Relaxed structures from a DFT study of As on Si's site at the Si core of the basal 90° Shockley partial in SiC (P63mc)

They can include metastable forms and reference structures, such as a clean host or a free molecule. Learned potentials proposed many of the starting structures, and made any amorphous part.

The defect in the dipole's cell (AsC448Si447, charge -1), relaxed in r2SCAN:
896
Lattice="19.5304 -20.1947 -1.4829 17.7455 20.1947 1.5496 0 0 12.3107" pbc="T T T"
C 7.013 -2.981 -0.083
Si 5.336 -2.254 -0.099
C 19.113 -17.969 -0.011
Si 20.907 -17.344 -0.02
C 15.697 -15.422 0.009
C 20.989 -15.449 0
Si 17.468 -14.8 0.008
Si 22.78 -14.824 0.002
C 17.503 -12.906 0.022
C 22.818 -12.918 0.024
Si 15.738 -12.277 0.026
Si 21.044 -12.284 0.024
Si 26.39 -12.309 0.045
C 10.429 -10.419 0.029
C 15.737 -10.397 0.038
C 21.053 -10.389 0.039
C 26.4 -10.391 0.048
Si 13.963 -9.782 0.039
Si 19.273 -9.759 0.041
Si 24.621 -9.741 0.045
C 8.648 -7.955 0.006
Si 10.42 -7.361 0.039
C 31.82 -5.317 0.039
Si 6.936 -4.855 -0.031
Si 28.186 -4.559 0.045
C 33.751 -2.814 0.018
C 28.186 -2.582 0.034
Si 31.983 -2.146 0.016
C 13.94 -7.902 0.052
C 19.25 -7.863 0.055
C 24.617 -7.825 0.054
C 29.975 -7.82 0.053
Si 15.695 -7.26 0.059
Si 21.022 -7.227 0.057
Si 26.402 -7.166 0.055
C 10.412 -5.51 0.061
C 15.642 -5.376 0.078
C 20.966 -5.338 0.07
C 26.388 -5.246 0.061
Si 12.138 -4.821 0.081
Si 17.39 -4.727 0.078
Si 22.737 -4.687 0.07
C 12.082 -2.935 0.126
C 17.271 -2.836 0.095
C 22.614 -2.797 0.083
Si 15.477 -2.219 0.111
Si 20.788 -2.185 0.086
Si 26.222 -2.049 0.074
C 15.246 -0.334 0.137
C 20.557 -0.303 0.097
C 25.846 -0.204 0.118
Si 18.759 0.322 0.102
Si 24.052 0.364 0.095
Si 10.319 -2.409 0.154
Si 13.422 0.279 0.189
C 9.895 -0.575 0.45
C 8.309 -0.559 1.102
Si 7.891 -2.393 1.442
C 2.938 -0.318 1.426
Si 4.763 0.293 1.373
C 4.942 2.185 1.437
Si 6.78 2.77 1.441
Si 18.252 -17.332 1.532
C 23.661 -15.469 1.537
C 18.335 -15.44 1.544
Si 20.114 -14.811 1.543
Si 7.767 -7.354 1.539
C 7.78 -5.497 1.522
C 4.442 -2.877 1.453
Si 2.718 -2.214 1.461
C 34.902 -0.291 1.538
C 29.734 -0.203 1.516
Si 36.697 0.333 1.53
Si 31.475 0.388 1.526
C 31.605 2.279 1.547
Si 33.373 2.884 1.548
C 6.822 4.679 1.495
Si 10.43 10.445 1.543
C 15.802 12.31 1.535
C 21.101 12.282 1.536
Si 17.586 12.931 1.532
Si 22.873 12.884 1.536
Si 12.245 12.978 1.533
C 17.649 14.824 1.515
C 22.91 14.762 1.514
Si 14.106 15.486 1.517
Si 19.439 15.451 1.507
C 19.562 17.348 1.479
Si 17.818 17.996 1.487
Si 14.836 -14.778 1.551
C 14.86 -12.894 1.562
C 20.154 -12.911 1.56
C 25.49 -12.942 1.576
Si 13.092 -12.276 1.565
Si 18.385 -12.282 1.564
Si 23.714 -12.29 1.568
C 13.088 -10.408 1.575
C 18.389 -10.393 1.578
C 23.727 -10.385 1.58
Si 11.313 -9.811 1.571
Si 16.613 -9.766 1.58
Si 21.943 -9.751 1.581
Si 27.292 -9.739 1.59
C 11.301 -7.948 1.578
C 16.587 -7.876 1.595
C 21.929 -7.848 1.593
C 27.298 -7.812 1.593
Si 13.053 -7.301 1.593
Si 18.351 -7.242 1.597
Si 23.708 -7.202 1.595
Si 29.082 -7.161 1.591
C 13.017 -5.426 1.616
C 18.292 -5.355 1.613
C 23.666 -5.306 1.605
C 29.098 -5.229 1.585
Si 9.543 -4.92 1.601
Si 14.75 -4.753 1.622
Si 20.051 -4.712 1.611
Si 30.934 -4.658 1.578
Si 25.448 -4.632 1.604
C 14.647 -2.86 1.649
C 19.926 -2.821 1.624
C 31.021 -2.764 1.564
C 25.352 -2.736 1.616
Si 18.12 -2.201 1.633
Si 34.681 -2.185 1.553
Si 23.486 -2.15 1.62
Si 29.232 -2.052 1.563
C 17.906 -0.316 1.642
C 23.212 -0.277 1.636
Si 21.413 0.337 1.629
C 10.508 2.086 1.645
C 15.931 2.203 1.636
C 21.243 2.23 1.614
C 26.439 2.381 1.604
Si 12.301 2.771 1.641
Si 17.695 2.837 1.62
Si 22.987 2.87 1.607
Si 28.166 3.028 1.57
C 12.235 4.674 1.599
C 17.61 4.727 1.597
C 22.919 4.758 1.591
C 28.181 4.874 1.564
Si 8.628 5.291 1.56
Si 14.019 5.333 1.595
Si 19.377 5.364 1.591
Si 24.666 5.42 1.584
Si 29.952 5.449 1.564
C 8.637 7.223 1.554
C 13.991 7.241 1.574
C 19.337 7.258 1.574
C 24.642 7.295 1.575
C 29.956 7.319 1.573
Si 12.204 7.868 1.567
Si 17.558 7.88 1.572
Si 22.87 7.889 1.572
Si 28.179 7.916 1.573
C 12.207 9.781 1.551
C 17.551 9.771 1.555
C 22.857 9.763 1.56
Si 15.777 10.408 1.551
Si 21.09 10.394 1.554
Si 26.397 10.375 1.566
C 9.558 -3.089 1.664
Si 12.865 -2.261 1.674
Si 16.098 0.309 1.665
Si 26.654 0.521 1.728
C 12.572 -0.378 1.755
Si 10.703 0.186 1.888
Si 7.493 0.207 2.75
C 5.623 -0.36 2.883
Si 6.936 -4.855 3.046
C 7.014 -2.981 2.995
Si 5.336 -2.254 2.979
Si 2.08 0.322 2.976
Si 28.833 0.542 2.97
C 7.686 2.106 2.97
C 2.247 2.214 2.996
Si 4.059 2.828 2.985
Si 5.932 5.336 3.036
Si 22.073 15.421 3.045
C 16.906 17.362 3.032
C 19.111 -17.969 3.067
Si 20.906 -17.344 3.058
C 15.693 -15.425 3.087
C 20.989 -15.45 3.078
Si 17.465 -14.802 3.086
Si 22.779 -14.824 3.08
C 17.502 -12.908 3.1
C 22.817 -12.919 3.102
Si 15.737 -12.278 3.104
Si 21.044 -12.284 3.102
Si 26.39 -12.309 3.122
C 10.429 -10.42 3.107
C 15.736 -10.398 3.116
C 21.053 -10.389 3.116
C 26.4 -10.392 3.126
Si 13.962 -9.782 3.117
Si 19.273 -9.759 3.119
Si 24.62 -9.742 3.122
C 8.648 -7.955 3.083
C 13.94 -7.902 3.13
C 19.25 -7.863 3.133
C 24.617 -7.826 3.132
C 29.975 -7.82 3.131
Si 10.42 -7.361 3.116
Si 15.695 -7.26 3.136
Si 21.022 -7.228 3.134
Si 26.401 -7.168 3.133
C 10.412 -5.51 3.139
C 20.966 -5.338 3.147
C 31.819 -5.317 3.119
C 26.385 -5.249 3.139
Si 22.737 -4.688 3.146
Si 28.183 -4.563 3.123
C 33.75 -2.813 3.097
C 28.177 -2.594 3.108
Si 31.982 -2.146 3.097
C 32.276 -0.263 3.072
Si 34.058 0.348 3.08
C 34.218 2.24 3.086
C 29.015 2.401 3.088
Si 9.544 2.694 3.137
Si 20.352 2.85 3.15
Si 30.772 2.94 3.09
Si 25.572 2.952 3.144
C 9.528 4.629 3.116
C 14.932 4.711 3.139
C 20.271 4.738 3.132
C 25.546 4.822 3.124
C 30.817 4.817 3.099
Si 11.32 5.3 3.129
Si 16.707 5.354 3.132
Si 22.03 5.378 3.127
Si 27.3 5.46 3.11
C 11.31 7.223 3.108
C 16.67 7.253 3.113
C 21.994 7.266 3.113
C 27.294 7.323 3.111
Si 9.531 7.871 3.093
Si 14.884 7.874 3.11
Si 20.22 7.881 3.11
Si 25.519 7.906 3.112
C 9.538 9.793 3.082
C 14.882 9.773 3.093
C 20.207 9.766 3.095
C 25.511 9.769 3.105
Si 13.106 10.42 3.088
Si 18.439 10.403 3.091
Si 23.738 10.382 3.097
C 13.129 12.33 3.075
C 18.459 12.299 3.074
C 23.74 12.256 3.08
Si 14.922 12.946 3.072
Si 20.236 12.917 3.071
C 14.982 14.84 3.058
C 20.292 14.806 3.05
Si 16.783 15.465 3.051
C 15.642 -5.376 3.156
Si 12.138 -4.821 3.159
Si 17.389 -4.728 3.155
C 12.082 -2.935 3.204
C 17.271 -2.836 3.172
C 22.614 -2.797 3.157
Si 10.32 -2.409 3.231
Si 15.477 -2.219 3.188
Si 20.788 -2.185 3.161
Si 26.215 -2.061 3.163
C 15.245 -0.334 3.214
C 20.558 -0.303 3.165
C 25.816 -0.22 3.242
Si 18.759 0.322 3.174
Si 24.033 0.363 3.19
C 13.24 2.171 3.191
C 18.597 2.216 3.16
C 23.861 2.257 3.15
Si 15.014 2.819 3.171
Si 13.422 0.279 3.266
C 9.896 -0.575 3.528
C 8.31 -0.559 4.179
C 4.442 -2.877 4.53
Si 7.891 -2.393 4.52
Si 2.719 -2.214 4.538
C 2.938 -0.318 4.504
C 29.636 -0.186 4.541
Si 4.763 0.293 4.451
C 4.942 2.185 4.514
Si 6.78 2.77 4.519
C 18.018 19.892 4.55
Si 18.247 -17.334 4.609
C 23.661 -15.469 4.614
C 18.332 -15.441 4.622
Si 14.831 -14.782 4.628
Si 20.113 -14.811 4.62
C 14.858 -12.897 4.64
C 20.154 -12.912 4.638
Si 13.09 -12.278 4.642
Si 18.384 -12.283 4.641
Si 23.714 -12.291 4.645
Si 11.313 -9.812 4.648
Si 7.767 -7.354 4.616
C 7.78 -5.497 4.6
C 31.006 -2.756 4.639
Si 34.678 -2.184 4.632
Si 29.209 -2.035 4.629
C 34.897 -0.291 4.619
Si 36.693 0.333 4.61
Si 31.417 0.383 4.593
C 31.593 2.274 4.624
Si 33.363 2.88 4.626
Si 28.164 3.007 4.639
C 6.822 4.679 4.573
C 28.178 4.863 4.641
Si 8.628 5.291 4.637
Si 29.947 5.443 4.642
C 8.637 7.223 4.631
Si 12.204 7.868 4.645
Si 17.558 7.88 4.649
Si 22.869 7.89 4.649
C 12.207 9.781 4.629
C 17.551 9.771 4.633
C 22.856 9.764 4.637
Si 10.43 10.445 4.621
Si 15.777 10.408 4.629
Si 21.09 10.394 4.631
Si 26.397 10.375 4.644
C 15.802 12.31 4.613
C 21.101 12.282 4.613
Si 17.586 12.931 4.61
Si 22.873 12.884 4.614
Si 12.244 12.978 4.613
C 17.649 14.824 4.593
C 22.91 14.762 4.592
Si 14.105 15.486 4.595
Si 19.439 15.451 4.585
C 19.562 17.348 4.557
Si 17.818 17.996 4.566
C 25.49 -12.942 4.654
C 13.088 -10.409 4.652
C 18.389 -10.394 4.655
C 23.726 -10.386 4.658
Si 16.613 -9.766 4.658
Si 21.943 -9.751 4.658
Si 27.292 -9.74 4.668
C 11.301 -7.948 4.656
C 16.587 -7.876 4.672
C 21.927 -7.849 4.671
C 27.297 -7.813 4.671
Si 13.053 -7.301 4.67
Si 18.351 -7.242 4.675
Si 23.707 -7.204 4.672
Si 29.081 -7.161 4.669
C 13.017 -5.426 4.694
C 18.292 -5.355 4.69
C 23.663 -5.309 4.682
C 29.095 -5.229 4.663
Si 9.543 -4.92 4.679
Si 14.75 -4.753 4.699
Si 20.051 -4.712 4.689
Si 30.928 -4.653 4.656
Si 25.444 -4.638 4.683
C 9.558 -3.089 4.742
C 14.648 -2.86 4.727
C 19.926 -2.821 4.699
C 25.341 -2.746 4.696
Si 18.12 -2.201 4.709
Si 23.476 -2.15 4.698
C 17.904 -0.316 4.717
C 23.178 -0.279 4.713
Si 16.097 0.309 4.741
Si 21.395 0.337 4.706
C 10.508 2.086 4.723
C 15.93 2.203 4.713
C 21.237 2.23 4.691
C 26.425 2.382 4.687
Si 12.301 2.771 4.718
Si 17.695 2.837 4.697
Si 22.981 2.873 4.685
C 12.235 4.674 4.676
C 17.61 4.727 4.674
C 22.916 4.76 4.667
Si 14.019 5.333 4.673
Si 19.377 5.364 4.668
Si 24.664 5.422 4.661
C 13.991 7.241 4.651
C 19.337 7.258 4.651
C 24.641 7.296 4.651
C 29.955 7.316 4.651
Si 28.179 7.914 4.652
Si 12.865 -2.261 4.752
C 12.572 -0.378 4.833
Si 26.607 0.522 4.843
Si 10.703 0.186 4.966
Si 7.494 0.207 5.828
C 5.623 -0.36 5.96
C 7.687 2.106 6.048
C 19.11 -17.97 6.143
Si 20.905 -17.345 6.135
Si 6.936 -4.855 6.124
C 7.014 -2.981 6.072
Si 5.336 -2.254 6.057
C 32.24 -0.261 6.143
Si 2.08 0.321 6.053
Si 28.783 0.531 6.07
C 2.247 2.214 6.074
Si 4.059 2.828 6.062
Si 5.932 5.336 6.114
Si 20.236 12.917 6.149
C 14.981 14.841 6.136
C 20.293 14.806 6.128
Si 22.073 15.42 6.122
Si 16.783 15.466 6.129
C 16.905 17.363 6.11
C 15.692 -15.426 6.164
C 20.988 -15.45 6.155
Si 17.463 -14.803 6.163
Si 22.779 -14.825 6.157
C 17.501 -12.908 6.177
C 22.817 -12.919 6.179
Si 15.736 -12.279 6.181
Si 21.043 -12.285 6.18
Si 26.39 -12.309 6.2
C 10.429 -10.42 6.184
C 15.736 -10.398 6.193
C 21.053 -10.39 6.194
C 26.4 -10.392 6.204
Si 13.962 -9.783 6.194
Si 19.272 -9.759 6.197
Si 24.62 -9.742 6.2
C 8.648 -7.955 6.161
C 13.94 -7.903 6.208
C 19.249 -7.863 6.211
C 24.616 -7.827 6.209
C 29.974 -7.82 6.209
Si 10.42 -7.361 6.194
Si 15.695 -7.26 6.214
Si 21.021 -7.228 6.212
Si 26.4 -7.169 6.211
C 10.412 -5.511 6.216
C 15.642 -5.376 6.234
C 20.964 -5.338 6.224
C 26.383 -5.252 6.217
C 31.816 -5.315 6.196
Si 12.138 -4.821 6.237
Si 17.39 -4.727 6.233
Si 22.734 -4.689 6.224
Si 28.178 -4.559 6.2
C 17.272 -2.835 6.249
C 22.608 -2.799 6.234
C 33.743 -2.81 6.173
C 28.166 -2.588 6.185
Si 20.783 -2.184 6.239
Si 26.2 -2.061 6.239
Si 31.969 -2.145 6.173
C 20.544 -0.303 6.243
Si 34.036 0.348 6.152
C 18.594 2.216 6.238
C 34.21 2.239 6.162
C 23.849 2.26 6.227
C 29.002 2.389 6.167
Si 9.544 2.694 6.215
Si 15.015 2.819 6.249
Si 20.348 2.851 6.228
Si 30.76 2.931 6.167
Si 25.56 2.959 6.222
C 9.528 4.629 6.194
C 14.932 4.711 6.217
C 20.27 4.738 6.209
C 25.541 4.827 6.201
C 30.812 4.81 6.177
Si 11.32 5.3 6.206
Si 16.707 5.354 6.21
Si 22.028 5.379 6.204
Si 27.299 5.455 6.186
C 11.31 7.223 6.185
C 16.67 7.253 6.191
C 21.994 7.267 6.19
C 27.294 7.32 6.189
Si 9.531 7.871 6.171
Si 14.884 7.874 6.188
Si 20.219 7.882 6.188
Si 25.519 7.905 6.189
C 9.538 9.793 6.16
C 14.882 9.773 6.171
C 20.207 9.766 6.173
C 25.511 9.769 6.183
Si 13.105 10.42 6.166
Si 18.439 10.403 6.169
Si 23.738 10.381 6.174
C 13.129 12.33 6.153
C 18.459 12.299 6.151
C 23.74 12.256 6.157
Si 14.922 12.946 6.15
C 12.082 -2.935 6.282
Si 10.32 -2.409 6.309
Si 15.478 -2.219 6.266
C 15.246 -0.333 6.292
C 25.747 -0.229 6.307
Si 13.423 0.279 6.344
Si 18.752 0.323 6.252
Si 23.994 0.363 6.263
C 13.24 2.171 6.269
C 9.896 -0.575 6.605
C 8.31 -0.559 7.257
Si 4.763 0.293 7.529
C 4.442 -2.877 7.608
Si 7.891 -2.393 7.598
Si 2.719 -2.214 7.616
C 2.939 -0.318 7.581
C 4.942 2.185 7.592
Si 6.78 2.77 7.596
C 19.561 17.348 7.635
Si 17.818 17.996 7.643
C 18.018 19.891 7.626
Si 18.249 -17.333 7.685
C 23.661 -15.469 7.692
C 18.333 -15.441 7.699
Si 14.832 -14.782 7.705
Si 20.113 -14.811 7.697
C 14.858 -12.897 7.718
C 20.154 -12.912 7.715
C 25.49 -12.942 7.732
Si 13.091 -12.278 7.719
Si 18.384 -12.283 7.718
Si 23.714 -12.291 7.723
C 13.088 -10.409 7.729
C 18.389 -10.394 7.733
C 23.726 -10.386 7.736
Si 11.313 -9.812 7.725
Si 16.613 -9.766 7.735
Si 21.943 -9.752 7.736
Si 27.292 -9.74 7.746
C 11.302 -7.948 7.733
C 16.587 -7.876 7.75
C 21.927 -7.849 7.748
C 27.297 -7.813 7.748
Si 7.767 -7.354 7.694
Si 13.053 -7.301 7.748
Si 23.706 -7.205 7.75
Si 29.08 -7.16 7.746
C 7.78 -5.497 7.677
C 29.093 -5.228 7.739
Si 30.926 -4.652 7.733
C 31.003 -2.756 7.717
Si 34.675 -2.184 7.707
Si 29.203 -2.03 7.71
C 34.89 -0.291 7.689
C 29.622 -0.184 7.651
Si 36.69 0.333 7.683
Si 31.402 0.38 7.682
C 31.589 2.272 7.702
Si 33.358 2.878 7.703
Si 28.155 2.998 7.715
C 6.822 4.679 7.651
C 22.914 4.761 7.746
C 28.176 4.858 7.72
Si 8.628 5.291 7.715
Si 19.377 5.364 7.746
Si 24.662 5.424 7.74
Si 29.945 5.44 7.719
C 8.637 7.223 7.709
C 13.991 7.241 7.729
C 19.338 7.258 7.73
C 24.641 7.297 7.73
C 29.954 7.314 7.729
Si 12.204 7.868 7.722
Si 17.558 7.879 7.727
Si 22.869 7.89 7.728
Si 28.179 7.913 7.728
C 12.207 9.781 7.706
C 17.551 9.771 7.711
C 22.856 9.764 7.715
Si 10.43 10.445 7.699
Si 15.777 10.408 7.707
Si 21.089 10.394 7.709
Si 26.397 10.374 7.722
C 15.802 12.31 7.691
C 21.101 12.282 7.691
Si 17.586 12.931 7.687
Si 22.873 12.884 7.691
Si 12.243 12.98 7.689
C 17.649 14.824 7.67
C 22.911 14.762 7.669
Si 14.102 15.488 7.672
Si 19.439 15.451 7.663
Si 18.351 -7.242 7.752
C 13.018 -5.426 7.771
C 18.292 -5.355 7.768
C 23.661 -5.31 7.76
Si 9.543 -4.92 7.756
Si 14.75 -4.753 7.777
Si 20.051 -4.711 7.767
Si 25.441 -4.639 7.759
C 9.558 -3.089 7.82
C 14.648 -2.86 7.805
C 19.926 -2.82 7.779
C 25.333 -2.751 7.771
Si 12.866 -2.261 7.829
Si 18.12 -2.2 7.788
Si 23.469 -2.149 7.775
C 17.904 -0.315 7.798
C 23.149 -0.281 7.788
Si 16.097 0.309 7.82
Si 21.38 0.337 7.783
Si 26.585 0.511 7.847
C 10.508 2.086 7.801
C 15.93 2.203 7.791
C 21.232 2.231 7.769
C 26.414 2.385 7.757
Si 12.301 2.771 7.796
Si 17.694 2.837 7.776
Si 22.976 2.875 7.763
C 12.235 4.674 7.754
C 17.61 4.727 7.752
Si 14.019 5.333 7.751
C 12.573 -0.378 7.911
Si 10.703 0.186 8.043
Si 7.494 0.207 8.905
C 5.623 -0.36 9.038
C 7.014 -2.981 9.15
Si 5.336 -2.254 9.134
Si 2.079 0.321 9.13
C 7.686 2.106 9.125
Si 4.059 2.828 9.14
C 19.112 -17.969 9.22
Si 20.907 -17.344 9.212
C 15.695 -15.424 9.242
C 20.989 -15.45 9.232
Si 17.466 -14.801 9.24
Si 22.779 -14.824 9.235
C 8.648 -7.955 9.239
Si 6.936 -4.855 9.202
Si 31.975 -2.147 9.247
C 32.254 -0.263 9.219
Si 34.044 0.347 9.227
Si 28.747 0.526 9.194
C 2.247 2.214 9.151
C 34.213 2.239 9.238
C 29.003 2.389 9.246
Si 30.759 2.93 9.242
Si 5.932 5.336 9.191
Si 9.531 7.871 9.248
C 9.537 9.793 9.238
C 14.882 9.773 9.248
Si 13.105 10.42 9.243
Si 18.439 10.403 9.246
C 13.129 12.33 9.23
C 18.459 12.299 9.229
C 23.74 12.256 9.235
Si 14.922 12.946 9.227
Si 20.236 12.917 9.226
C 14.98 14.841 9.212
C 20.293 14.806 9.206
Si 22.073 15.42 9.2
Si 16.782 15.466 9.206
C 16.903 17.363 9.186
C 17.502 -12.907 9.255
C 22.817 -12.919 9.257
Si 15.737 -12.278 9.258
Si 21.044 -12.284 9.257
Si 26.39 -12.309 9.277
C 10.429 -10.42 9.261
C 15.737 -10.397 9.271
C 21.053 -10.389 9.272
C 26.4 -10.392 9.281
Si 13.963 -9.782 9.271
Si 19.273 -9.759 9.274
Si 24.62 -9.742 9.278
C 13.94 -7.902 9.285
C 19.249 -7.863 9.288
C 24.616 -7.826 9.287
C 29.974 -7.82 9.286
Si 10.42 -7.361 9.271
Si 15.695 -7.26 9.291
Si 21.022 -7.228 9.29
Si 26.4 -7.167 9.288
C 10.412 -5.51 9.294
C 15.642 -5.376 9.311
C 20.965 -5.338 9.303
C 31.817 -5.316 9.272
C 26.383 -5.25 9.294
Si 12.138 -4.821 9.314
Si 17.39 -4.727 9.311
Si 22.735 -4.688 9.303
Si 28.179 -4.559 9.277
C 17.272 -2.835 9.328
C 22.61 -2.798 9.316
C 33.746 -2.812 9.25
C 28.168 -2.587 9.264
Si 15.478 -2.219 9.344
Si 20.785 -2.183 9.319
Si 26.197 -2.057 9.305
C 20.549 -0.302 9.33
C 25.72 -0.233 9.334
Si 18.754 0.323 9.335
Si 23.983 0.363 9.323
C 13.24 2.171 9.347
C 18.594 2.216 9.317
C 23.848 2.26 9.302
Si 9.544 2.694 9.293
Si 15.015 2.819 9.327
Si 20.349 2.85 9.308
Si 25.56 2.959 9.291
C 9.528 4.629 9.272
C 14.932 4.711 9.295
C 20.27 4.738 9.289
C 25.541 4.827 9.28
C 30.813 4.81 9.256
Si 11.32 5.3 9.284
Si 16.707 5.354 9.288
Si 22.029 5.379 9.284
Si 27.299 5.457 9.261
C 11.31 7.223 9.263
C 16.67 7.253 9.269
C 21.994 7.266 9.269
C 27.294 7.321 9.266
Si 14.884 7.874 9.265
Si 20.219 7.881 9.266
Si 25.519 7.905 9.268
C 20.207 9.766 9.251
C 25.511 9.769 9.261
Si 23.738 10.381 9.252
C 12.082 -2.935 9.359
Si 10.32 -2.409 9.387
C 15.246 -0.334 9.37
Si 13.423 0.279 9.422
C 9.896 -0.575 9.683
C 8.31 -0.559 10.335
Si 4.763 0.293 10.606
C 4.442 -2.877 10.686
Si 7.891 -2.393 10.675
Si 2.718 -2.214 10.693
C 2.938 -0.318 10.658
C 29.69 -0.195 10.712
C 4.942 2.185 10.669
Si 6.78 2.77 10.674
C 6.822 4.679 10.728
C 17.649 14.824 10.747
C 22.911 14.762 10.747
Si 14.103 15.487 10.749
Si 19.438 15.451 10.74
C 19.561 17.349 10.712
Si 17.817 17.996 10.719
C 18.017 19.892 10.701
Si 18.254 -17.332 10.763
C 23.661 -15.469 10.769
C 18.335 -15.439 10.776
Si 14.838 -14.776 10.783
Si 20.115 -14.81 10.775
C 14.86 -12.893 10.795
C 20.154 -12.911 10.793
C 25.49 -12.942 10.809
Si 13.092 -12.275 10.796
Si 18.385 -12.282 10.796
Si 23.714 -12.29 10.801
C 13.088 -10.408 10.807
C 18.389 -10.393 10.81
C 23.727 -10.385 10.813
Si 11.313 -9.811 10.803
Si 16.613 -9.765 10.812
Si 21.943 -9.751 10.814
Si 27.292 -9.739 10.823
C 11.301 -7.948 10.811
C 16.587 -7.876 10.828
C 21.928 -7.848 10.826
C 27.297 -7.812 10.826
Si 7.767 -7.354 10.772
Si 13.053 -7.301 10.826
Si 18.351 -7.242 10.83
Si 23.707 -7.203 10.828
Si 29.081 -7.16 10.823
C 7.78 -5.497 10.755
C 13.017 -5.426 10.849
C 18.292 -5.355 10.846
C 23.664 -5.307 10.838
C 29.096 -5.227 10.816
Si 9.543 -4.92 10.834
Si 20.051 -4.712 10.845
Si 30.931 -4.656 10.809
Si 25.446 -4.633 10.838
C 31.014 -2.761 10.794
Si 34.679 -2.185 10.784
Si 29.22 -2.047 10.784
C 34.899 -0.291 10.765
Si 36.695 0.333 10.76
Si 31.447 0.386 10.762
Si 26.604 0.51 10.81
C 21.238 2.23 10.849
C 31.599 2.276 10.779
C 26.428 2.382 10.827
Si 22.982 2.872 10.842
Si 33.368 2.881 10.779
Si 28.159 3.016 10.777
C 12.235 4.674 10.832
C 17.61 4.727 10.831
C 22.917 4.759 10.825
C 28.179 4.868 10.8
Si 8.628 5.291 10.793
Si 14.019 5.333 10.828
Si 19.377 5.364 10.825
Si 24.665 5.421 10.819
Si 29.949 5.445 10.796
C 8.637 7.223 10.786
C 13.991 7.241 10.807
C 19.337 7.258 10.807
C 24.642 7.296 10.809
C 29.955 7.317 10.806
Si 12.204 7.868 10.8
Si 17.558 7.879 10.805
Si 22.869 7.889 10.806
Si 28.179 7.915 10.806
C 12.207 9.781 10.784
C 17.551 9.771 10.788
C 22.856 9.764 10.793
Si 10.43 10.445 10.776
Si 15.777 10.408 10.784
Si 21.09 10.394 10.787
Si 26.397 10.375 10.799
C 15.802 12.31 10.768
C 21.101 12.282 10.769
Si 17.586 12.931 10.765
Si 22.873 12.884 10.769
Si 12.244 12.979 10.766
Si 14.75 -4.753 10.855
C 9.558 -3.089 10.897
C 14.648 -2.86 10.882
C 19.926 -2.82 10.858
C 25.345 -2.74 10.852
Si 12.865 -2.261 10.907
Si 18.12 -2.201 10.867
Si 23.478 -2.148 10.854
C 17.905 -0.316 10.878
C 23.183 -0.278 10.877
Si 16.098 0.309 10.899
Si 21.399 0.336 10.869
C 10.508 2.086 10.878
C 15.931 2.203 10.87
Si 12.301 2.771 10.874
Si 17.695 2.837 10.855
C 12.572 -0.378 10.988
Si 10.703 0.186 11.121
Si 7.493 0.207 11.983
C 5.623 -0.36 12.116
Si 2.08 0.322 12.208
C 7.686 2.106 12.203
C 2.247 2.214 12.229
Si 4.059 2.828 12.217
C 32.282 -0.263 12.299
Si 34.063 0.348 12.307
As 28.772 0.512 12.277
C 34.219 2.241 12.316
C 29.025 2.435 12.323
Si 30.789 2.947 12.321
C 9.528 4.629 12.349
C 30.82 4.82 12.334
Si 5.932 5.336 12.269
Si 27.299 5.461 12.34
C 11.31 7.223 12.341
C 16.67 7.253 12.346
C 21.994 7.266 12.347
C 27.294 7.324 12.344
Si 9.531 7.871 12.326
Si 14.884 7.874 12.343
Si 20.22 7.881 12.344
Si 25.519 7.906 12.345
C 9.538 9.793 12.315
C 14.882 9.773 12.326
C 20.207 9.766 12.328
C 25.511 9.769 12.339
Si 13.106 10.42 12.32
Si 18.439 10.403 12.324
Si 23.738 10.382 12.33
C 13.129 12.33 12.307
C 18.459 12.299 12.306
C 23.74 12.257 12.313
Si 14.922 12.946 12.304
Si 20.236 12.917 12.304
C 14.981 14.84 12.29
C 20.292 14.806 12.283
Si 22.073 15.421 12.278
Si 16.783 15.465 12.284
C 16.905 17.362 12.264
C 13.24 2.171 12.424
C 18.597 2.216 12.395
C 23.863 2.258 12.381
Si 9.544 2.694 12.37
Si 15.015 2.819 12.405
Si 20.352 2.85 12.385
Si 25.575 2.948 12.37
C 14.932 4.711 12.372
C 20.271 4.738 12.366
C 25.547 4.821 12.358
Si 11.32 5.3 12.362
Si 16.707 5.354 12.366
Si 22.03 5.378 12.361
C 18.018 19.892 13.78
